Task: estimate the DFT (PBEsol) result for Ge substituting for Si in La2InSi2 (space group P4/mbm) (1 in 12).
Answer: energy of substitution -0.20 eV